Calculated properties

Crystal	Space group	System	Functional	Remark	Result
ordered Ba1.5Sr1.5Mg	Immm, orthorhombic	-	DFT (r2SCAN)	-	formation energy from the elements -0.02 eV per atom
Rb2ReBr6	Fm-3m, cubic	-	hybrid DFT (HSE06)	not the ground state	formation energy from the elements -1.24 eV per atom
ZrPd2O6	P-31m, trigonal	-	DFT (r2SCAN)	-	formation energy from the elements -1.50 eV per atom
AuCuIn4	P4/mmm, tetragonal	-	MACE-MPA-0 (machine-learned potential)	-	bulk modulus B_0 55 GPa
GdOs2Si2	I4/mmm	(100) surface, 6.2 Å film	hybrid DFT (HSE06)	-	E_vac − E_F 4.44 eV
Pd13Cu3	Amm2, orthorhombic	Pt dopant on a Pd site (site 3 of 7), substitution level 1/26	DFT (r2SCAN)	-	lattice constant a 7.699 angstrom; unit-cell parameter b 7.721 angstrom; unit cell dimension c 7.731 angstrom; average of the 12 shortest interatomic distances from the doping site 2.723 angstrom; ΔV_atom/V_atom 0.072 %
NaCa3Ta4N8	R-3m, rhombohedral	-	PET-MAD-S 1.6 (machine-learned potential)	-	volume per atom 12.0 Å^3/atom
PdNiGe	P4/nmm	Bi substituting for Pd, 1 in 8	DFT (PBEsol)	-	energy of substitution 3.58 eV
CoPd4Ni3	P3m1, trigonal	(11-20) facet, 6.6-Å-thick slab	HISS	-	E_vac − E_F 4.41 eV
CaIr4Zn8	I4/mmm, tetragonal	neutral Ca-on-Ir antisite, 26-atom host supercell	hybrid DFT (HSE06)	-	electronic DOS in a window of about ±0.4 eV centered on the Fermi energy 0.303 states/eV per atom
IrNi3	P4/mmm, tetragonal	-	DFT (PBEsol)	-	total magnetic moment per atom 0.28 Bohr magnetons per atom
DyCd2	P6/mmm	-	BEEF-vdW	-	calculated energy gap 0.00 eV
MgGaAlSe2S2	C2	-	hybrid DFT (HSE06)	-	bulk modulus B_0 41 GPa
Sc3GaAl2N6	Pm, monoclinic	neutral N vacancy defect (site 6 of 6), vs. pure elements, 24 atoms/cell	OFR2	-	formation energy E_f 3.80 eV
CaBi2O6	P4_2/mnm, tetragonal	Ti dopant on a Bi site, substitution level 1/8	optB88-vdW	-	calculated gap between the highest occupied and lowest unoccupied levels 0.000 eV
ordered GaP0.125As0.875	Pmm2, orthorhombic	neutral Ga vacancy defect (site 5 of 5), vs. pure elements, 32 atoms/cell	DFT (PBEsol)	-	formation energy E_f 3.47 eV
Mo12RhPb3	Fm-3	-	DFT (r2SCAN)	-	formation energy from the elements 0.32 eV per atom
BaMnPF	P4/nmm, tetragonal	neutral interstitial H atom, 32-atom host supercell	SOGGA11	-	electronic DOS in a window of about ±0.4 eV centered on the Fermi energy 0.600 states/eV per atom; near-E_F spin polarization -46.29 %; net μ_spin per cell 8.766 μB; highest spin magnetic moment among all atomic sites 1.412 μB
LaRu2SiAs	I4mm, tetragonal	-	DFT (PBEsol)	-	electronic DOS in a window of about ±0.2 eV centered on the Fermi energy 0.449 states/eV per atom; Hill shear modulus 84.88 GPa; Hill-averaged Young's modulus 211.9 GPa; stiffness matrix element C11 269.1 GPa; stiffness matrix element C12 118.2 GPa; stiffness matrix element C13 84.07 GPa
ordered GaTe0.375Se0.625	Cm, monoclinic	two-dimensional structure, 2-layer slab	HISS	-	calculated smallest direct gap 2.293 eV
LaAg4Sn	F-43m	-	hybrid DFT (HSE06)	doubtful: it includes the strain energy of another functional's geometry	formation energy from the elements -0.25 eV per atom
Ag6Cu	R-3, rhombohedral	(11-20) facet, 11.2-Å-thick slab	vdW-DF2	-	electronic DOS in a window of about ±0.2 eV centered on the Fermi energy 0.292 states/eV per atom
americium phosphide (AmP)	Fm-3m, cubic	(001) facet, 14.0-Å-thick slab	MS-B86bl	-	calculated energy gap 0.00 eV
AlTiSiN	P63mc	(11-20) surface, 7.1 Å film	DFT (LDA)	doubtful: it includes the strain energy of another functional's geometry	surface energy per unit area 1.16 J m-2